Task: estimate the DFT-r2SCAN result for Cu6Al5 (Cmmm).
Answer: volume 13.4 Å³ per atom

Q: What does DFT-r2SCAN give for Cu2AgAu9 (P4/mmm)?
A: The E_form is -0.03 eV per atom.

Task: estimate the DFT-r2SCAN result for Hf2ZrSn (P4/mmm).
Answer: volume 21.8 Å³ per atom

Q: What does DFT-r2SCAN give for Li3N-type trisodium nitride?
A: The ε2^inter(0.5 eV) is 6.2, the ε2^inter(0.75 eV) is 5.8, the ε2^inter(1 eV) is 5.5, the ε2^inter(1.25 eV) is 5.1, the ε2^inter(1.5 eV) is 4.8 and the ε2^inter(2 eV) is 4.3.

Task: estimate the DFT-r2SCAN result for ZnAl (R-3m).
Answer: main component Vzz of the EFG tensor at Zn -1.37 ×10²¹ V/m², asymmetry parameter of the electric field gradient at Zn 0.00, Zn quadrupolar coupling magnitude 4.03 MHz, highest ν_NQR(Zn) 1.21 MHz, main component Vzz of the EFG tensor at Al 0.25 ×10²¹ V/m² and asymmetry parameter of the electric field gradient at Al 0.00

Task: estimate the r²SCAN+U result for Tutton's salt Rb2Fe(SO4)2·6H2O.
Answer: bulk modulus B 26 GPa

Q: What does DFT-r2SCAN give for Pt14CuGa (Amm2)?
A: The Pt-5d N(EF) per eV per Pt atom is 1.36, the Cu-3d N(EF) per eV per Cu atom is 0.29, the Ga-4s N(EF) per eV per Ga atom is 0.094 and the Ga-4p N(EF) per eV per Ga atom is 0.15.

Task: estimate the DFT-r2SCAN result for SrPt2Ge2 (I4/mmm).
Answer: ε2^inter(3 eV) 7.9 and ε2^inter(5 eV) 6.2

Task: estimate the DFT-HSE06 result for Ba2CuPoO6 (Fm-3m).
Answer: calculated energy band gap 0.00 eV

Task: estimate the DFT-r2SCAN result for Rb2KRuO4 (C2).
Answer: splitting between the top valence band and the next same-spin band 0.23 eV

Q: What does r²SCAN+rVV10 give for hexagonal GST-225?
A: The density of states at the Fermi energy is 0.058 per eV per atom.

Task: estimate the DFT-r2SCAN result for Ti2FeRh9 (P4/mmm).
Answer: main component Vzz of the EFG tensor at Ti -0.26 ×10²¹ V/m², asymmetry parameter of the electric field gradient at Ti 0.00, Ti quadrupolar coupling magnitude 1.58 MHz, highest ν_NQR(Ti) 0.338 MHz, main component Vzz of the EFG tensor at Fe 0.15 ×10²¹ V/m² and asymmetry parameter of the electric field gradient at Fe 0.00

Q: What does DFT-r2SCAN give for MoIr2Ge3 (Pmc2_1)?
A: The ε2^inter(3 eV) is 15 and the ε2^inter(5 eV) is 12.

Task: estimate the r²SCAN+rVV10 result for RaLa2MnS5 (I4/mcm).
Answer: effective hole mass parallel to the ab plane 3.2 m0 and effective hole mass along the crystallographic c axis 1.6 m0

Task: estimate the r²SCAN+rVV10 shifted to the HSE06 gap result for K3HCl2 (P-3m1).
Answer: zero-frequency electronic refractive index 1.56, ε_inf 2.42, optical constant n at 589 nm 1.58, double refraction at long wavelengths 0.000, birefringence Δn at 589 nm 0.001 and Abbe value 34

Task: estimate the DFT-r2SCAN result for CsK2NpO4 (C2/m).
Answer: volume 20.1 Å³ per atom

Task: estimate the DFT-r2SCAN result for CaZn11Si (C2/m).
Answer: density of states at the Fermi energy 0.21 per eV per atom

Task: estimate the DFT-r2SCAN result for LaIr2Ge (I4_1/amd).
Answer: average Bader volume of La 20.2 Å³, average Bader volume of Ir 22.4 Å³ and average Bader volume of Ge 14.2 Å³

Task: estimate the DFT-r2SCAN result for Co3NiGa4 (P4/mmm).
Answer: occupation n_3d per Co atom 8.0, occupied Co 3d band centre relative to EF -1.94 eV, occupation n_3d per Ni atom 8.9, occupied Ni 3d band centre relative to EF -2.32 eV, occupation n_4s per Ga atom 1.0 and occupied Ga 4s band centre relative to EF -7.90 eV

Task: estimate the r²SCAN+rVV10 result for CsTl2ScI6 (R3).
Answer: hull distance 80 meV per atom, cohesive energy (E_coh) 3.01 eV per atom, D_calc 4.83 g/cm³ and formation energy with SOC -1.123 eV per atom

Q: What does DFT-r2SCAN give for Mg3PtAg2 (P-3m1)?
A: The ε2^inter(0.5 eV) is 85, the ε2^inter(0.75 eV) is 33, the ε2^inter(1 eV) is 29, the ε2^inter(1.25 eV) is 14, the ε2^inter(1.5 eV) is 9.5 and the ε2^inter(2 eV) is 11.

Q: What does DFT-r2SCAN give for Mg2GaBi (P4/mmm)?
A: The ⟨q_Bader⟩(Mg) is 1.45 e, the ⟨q_Bader⟩(Ga) is -1.11 e and the ⟨q_Bader⟩(Bi) is -1.79 e.

Task: estimate the DFT-r2SCAN result for filled skutterudite BaFe4P12.
Answer: distance between nearest phosphorus atoms 2.27 Å, Fe–P nearest-neighbor distance 2.28 Å and Ba–P nearest-neighbor distance 3.05 Å

Q: What does DFT-r2SCAN give for Mo6AlSn (Pm-3)?
A: The reflectivity at 450 nm is 57 %, the reflectivity at 550 nm is 60 %, the reflectivity at 633 nm is 59 % and the reflectivity at 650 nm is 59 %.